DFT results

| crystal | symmetry | functional | mean interband ε2 from 800 to 2500 nm |
|---|---|---|---|
| Ag6AuGe | Amm2 | DFT-r2SCAN | 63 |
| Sc4RuPd2In | R-3m | DFT-r2SCAN | 28 |
| Sr2Zn5Si3 | P4mm | DFT-r2SCAN | 16 |
| Mn2Co4Ga2C | I4/mmm | DFT-r2SCAN | 24 |
| MoMnCo | Imma | DFT-r2SCAN | 58 |
| Tb2Co2I | P63/mmc | DFT-r2SCAN | 17 |
| TiV2Re3 | P4/mmm | DFT-r2SCAN | 31 |
| Y2Cu3Al5 | Ibam | DFT-r2SCAN | 32 |